At the DFT (r2SCAN) level, LiCa2PSe in P4/mmm (-4.5% biaxial strain in the (001) plane) shows a lattice parameter along the a axis of 5.170 angstrom, a unit cell dimension c of 4.488 angstrom, a density of 2.728 g/cc, an average nearest-neighbour interatomic distance of 2.616 angstrom, a d$_{min}$(Ca–first shell) of 2.585 angstrom and a longest Ca bond length in the first coordination shell of 2.585 angstrom.

According to DFT (r2SCAN), monoclinic InAl$_{2}$GaAs$_{2}$Sb$_{2}$ in Pm has a lattice parameter along the a axis of 6.981 angstrom, a b-axis lattice constant of 4.259 angstrom, a unit cell dimension c of 7.346 angstrom, a density of 4.805 g/cc, an average nearest-neighbour interatomic distance of 2.538 angstrom and a β (conventional cell) of 90.06 °.

At the DFT (PBEsol) level, rhombohedral Ti$_{2}$FeAl$_{3}$ in R-3m shows a lattice parameter along the a axis of 5.052 angstrom, a unit cell dimension c of 11.90 angstrom, a density of 4.404 g/cc, an average nearest-neighbour interatomic distance of 2.591 angstrom and a mean bond length at the Ti site for 16-fold coordination of 2.957 angstrom.

According to DFT (r2SCAN), rhombohedral LuAlB$_{2}$O$_{6}$ in R-3 has a lattice parameter along the a axis of 4.672 angstrom, a unit cell dimension c of 15.04 angstrom, a density of 5.599 g/cc and an average nearest-neighbour interatomic distance of 1.517 angstrom.

According to DFT (r2SCAN), monoclinic ordered Ba$_{0.5}$Ca$_{0.5}$N$_{2}$ in C2 has a lattice parameter along the a axis of 6.678 angstrom, a b-axis lattice constant of 4.135 angstrom, a unit cell dimension c of 6.944 angstrom, a density of 4.162 g/cc, an average nearest-neighbour interatomic distance of 1.640 angstrom and a mean bond length at the Ca site for 10-fold coordination of 2.639 angstrom.

At the DFT (r2SCAN) level, TiAuIn2 in P4/mmm (-2.4% uniaxial strain along [001]) shows a lattice parameter along the a axis of 4.363 angstrom, a unit cell dimension c of 3.995 angstrom, a density of 10.36 g/cc, an average nearest-neighbour interatomic distance of 2.958 angstrom, a d$_{min}$(Ti–first shell) of 2.958 angstrom and a longest Ti bond length in the first coordination shell of 3.085 angstrom.

At the DFT (r2SCAN) level, tetragonal Mg$_{2}$AuAg in P4/mmm shows a lattice parameter along the a axis of 4.581 angstrom, a unit cell dimension c of 3.371 angstrom, a density of 8.296 g/cc and an average nearest-neighbour interatomic distance of 2.844 angstrom.

According to DFT (PBEsol), cubic Mn$_{3}$Pt in Pm-3m has a lattice parameter along the a axis of 3.592 angstrom, a density of 12.89 g/cc and an average nearest-neighbour interatomic distance of 2.540 angstrom.

At the r2SCAN+rVV10 level, MgIn2Cl4 in C2/m shows a lattice parameter along the a axis of 12.52 angstrom, a b-axis lattice constant of 3.697 angstrom, a unit cell dimension c of 8.209 angstrom, a density of 3.610 g/cc, an average nearest-neighbour interatomic distance of 2.612 angstrom and a β (conventional cell) of 106.6 °.

According to DFT (r2SCAN), trigonal ZrPd$_{2}$O$_{6}$ in P-31m (+0.5% axial strain in the [1-100] direction) has a lattice parameter along the a axis of 5.110 angstrom, a unit cell dimension c of 4.516 angstrom, a density of 6.524 g/cc, an average nearest-neighbour interatomic distance of 2.003 angstrom, a d$_{min}$(Pd–first shell) of 1.989 angstrom and a longest Pd bond length in the first coordination shell of 1.991 angstrom.

At the DFT (PBEsol) level, rhombohedral LaZnAsO in R-3m shows a lattice parameter along the a axis of 4.068 angstrom, a unit cell dimension c of 31.70 angstrom, a density of 6.475 g/cc and an average nearest-neighbour interatomic distance of 2.420 angstrom.

At the r2SCAN+rVV10 level, SnGeSeTe in P21/m shows a lattice parameter along the a axis of 4.822 angstrom, a b-axis lattice constant of 4.097 angstrom, a unit cell dimension c of 11.41 angstrom, a density of 5.865 g/cc, an average nearest-neighbour interatomic distance of 2.693 angstrom and a β (conventional cell) of 90.59 °.

According to DFT (r2SCAN), rhombohedral ordered Ga$_{0.2}$Al$_{0.8}$N in R3m (under 8 GPa) has a lattice parameter along the a axis of 3.071 angstrom, a unit cell dimension c of 37.62 angstrom, a density of 4.016 g/cc, an average nearest-neighbour interatomic distance of 1.871 angstrom, a d$_{min}$(Ga–first shell) of 1.904 angstrom and a longest Ga bond length in the first coordination shell of 1.935 angstrom.

According to DFT (r2SCAN), orthorhombic Ta$_{2}$AlCo$_{5}$ in C222 has a lattice parameter along the a axis of 5.151 angstrom, a b-axis lattice constant of 7.533 angstrom, a unit cell dimension c of 5.202 angstrom, a density of 11.24 g/cc, an average nearest-neighbour interatomic distance of 2.524 angstrom and a d$_{min}$(Al–first shell) of 2.533 angstrom.

According to DFT (r2SCAN), cubic N$_{2}$H$_{8}$AtCl in F-43m has a lattice parameter along the a axis of 8.377 angstrom, a density of 3.181 g/cc, an average nearest-neighbour interatomic distance of 1.292 angstrom, a d$_{min}$(H–first shell) of 1.031 angstrom and a longest H bond length in the first coordination shell of 1.031 angstrom.

According to DFT (r2SCAN), hexagonal BaAuSn in P6$_{3}$/mmc has a lattice parameter along the a axis of 4.704 angstrom, a unit cell dimension c of 10.08 angstrom, a density of 7.787 g/cc and an average nearest-neighbour interatomic distance of 3.046 angstrom.

According to DFT (r2SCAN), Sc3S2 in R-3m (+2.4% uniaxial strain along [0001]) has a lattice parameter along the a axis of 3.569 angstrom, a unit cell dimension c of 26.92 angstrom, a density of 3.338 g/cc, an average nearest-neighbour interatomic distance of 2.600 angstrom, a d$_{min}$(S–first shell) of 2.591 angstrom and a longest S bond length in the first coordination shell of 2.615 angstrom.

At the DFT (r2SCAN) level, orthorhombic ScCoIr$_{2}$B$_{2}$ in Cccm (+1% isotropic strain within the (010) plane) shows a lattice parameter along the a axis of 5.236 angstrom, a b-axis lattice constant of 9.177 angstrom, a unit cell dimension c of 6.074 angstrom, a density of 11.61 g/cc, an average nearest-neighbour interatomic distance of 2.283 angstrom and a d$_{min}$(Sc–first shell) of 3.000 angstrom.

At the DFT (r2SCAN) level, tetragonal InGaAsSb in P4mm shows a lattice parameter along the a axis of 3.862 angstrom, a unit cell dimension c of 6.969 angstrom, a density of 6.090 g/cc, an average nearest-neighbour interatomic distance of 2.657 angstrom, a d$_{min}$(Ga–first shell) of 2.717 angstrom and a longest Ga bond length in the first coordination shell of 2.772 angstrom.

At the DFT (r2SCAN) level, cubic NbPdCu$_{4}$ in F-43m shows a lattice parameter along the a axis of 6.764 angstrom, a density of 9.735 g/cc and an average nearest-neighbour interatomic distance of 2.525 angstrom.

According to DFT (PBEsol), tetragonal FeCo$_{2}$Sb in I4/mmm has a lattice parameter along the a axis of 3.892 angstrom, a unit cell dimension c of 6.674 angstrom, a density of 9.705 g/cc, an average nearest-neighbour interatomic distance of 2.563 angstrom, a d$_{min}$(Fe–first shell) of 2.563 angstrom and a longest Fe bond length in the first coordination shell of 2.752 angstrom.

According to hybrid DFT (HSE06), monoclinic Sr$_{2}$CAs$_{2}$ClBr in Cm (-1.5% axial strain in the [010] direction) has a lattice parameter along the a axis of 9.001 angstrom, a b-axis lattice constant of 5.373 angstrom, a unit cell dimension c of 8.975 angstrom, a density of 3.607 g/cc, an average nearest-neighbour interatomic distance of 2.444 angstrom and a d$_{min}$(C–first shell) of 1.748 angstrom.

According to DFT (PBEsol), CuCrO2 in Cmcm (at 1.5 GPa) has a lattice parameter along the a axis of 2.946 angstrom, a b-axis lattice constant of 4.888 angstrom, a unit cell dimension c of 11.50 angstrom, a density of 5.919 g/cc, an average nearest-neighbour interatomic distance of 1.865 angstrom and a d$_{min}$(O–first shell) of 1.832 angstrom.

At the DFT (r2SCAN) level, monoclinic ordered Sn$_{0.4}$Si$_{0.6}$ in C2/m shows a lattice parameter along the a axis of 21.40 angstrom, a b-axis lattice constant of 4.165 angstrom, a unit cell dimension c of 5.911 angstrom, a density of 4.213 g/cc, an average nearest-neighbour interatomic distance of 2.457 angstrom and a β (conventional cell) of 105.7 °.

According to DFT (PBEsol), orthorhombic LaZr$_{2}$Ga$_{2}$ in Fmmm has a lattice parameter along the a axis of 6.031 angstrom, a b-axis lattice constant of 6.026 angstrom, a unit cell dimension c of 12.55 angstrom, a density of 6.708 g/cc, an average nearest-neighbour interatomic distance of 2.798 angstrom and a mean bond length at the Zr site for 8-fold coordination of 2.928 angstrom.

According to DFT (r2SCAN), tetragonal ordered In$_{0.5}$Ga$_{0.5}$Te in P4/mmm (under 3 GPa) has a lattice parameter along the a axis of 4.216 angstrom, a unit cell dimension c of 5.950 angstrom, a density of 6.905 g/cc, an average nearest-neighbour interatomic distance of 2.975 angstrom, a d$_{min}$(Ga–first shell) of 2.975 angstrom and a longest Ga bond length in the first coordination shell of 2.981 angstrom.

According to DFT (r2SCAN), trigonal LiHgBiF$_{6}$ in P3 (+0.5% axial strain in the [0001] direction) has a lattice parameter along the a axis of 5.777 angstrom, a unit cell dimension c of 3.810 angstrom, a density of 8.001 g/cc, an average nearest-neighbour interatomic distance of 2.169 angstrom, a d$_{min}$(F–first shell) of 2.089 angstrom and a longest F bond length in the first coordination shell of 2.487 angstrom.

At the r2SCAN+D3(BJ) level, rhombohedral LiCuHfBr$_{6}$ in R3 shows a lattice parameter along the a axis of 6.665 angstrom, a unit cell dimension c of 18.81 angstrom, a density of 5.014 g/cc, an average nearest-neighbour interatomic distance of 2.478 angstrom, a d$_{min}$(Hf–first shell) of 2.544 angstrom and a longest Hf bond length in the first coordination shell of 2.703 angstrom.

According to DFT (r2SCAN), monoclinic Cs$_{2}$HgSnS$_{4}$ in C2 has a lattice parameter along the a axis of 10.71 angstrom, a b-axis lattice constant of 8.828 angstrom, a density of 4.507 g/cc, an average nearest-neighbour interatomic distance of 2.658 angstrom and a β (conventional cell) of 131.8 °.

At the DFT (r2SCAN) level, trigonal tellurium in P3$_{1}$21 (under 1.5 GPa) shows a lattice parameter along the a axis of 4.409 angstrom, a unit cell dimension c of 5.948 angstrom, a density of 6.348 g/cc, an average nearest-neighbour interatomic distance of 2.859 angstrom, a d$_{min}$(Te–first shell) of 2.859 angstrom and a longest Te bond length in the first coordination shell of 2.859 angstrom. In experiments on Te (P3121) at ambient pressure, a = 4.45, c = 5.93 Å (298 K). In experiments on Te (hexagonal-rhombohedral, metallic, P3121) at ambient pressure, the density is 6.24 g/cm³.

At the DFT (r2SCAN) level, tetragonal B$_{5}$N$_{4}$P in I-4 shows a lattice parameter along the a axis of 6.046 angstrom, a unit cell dimension c of 3.822 angstrom, a density of 3.353 g/cc and an average nearest-neighbour interatomic distance of 1.618 angstrom.

At the DFT (r2SCAN) level, monoclinic Ba$_{2}$Mg$_{2}$Al in C2/m shows a lattice parameter along the a axis of 7.978 angstrom, a b-axis lattice constant of 11.40 angstrom, a unit cell dimension c of 5.047 angstrom, a density of 3.269 g/cc, an average nearest-neighbour interatomic distance of 3.238 angstrom and a mean bond length at the Mg site for 3-fold coordination of 2.952 angstrom.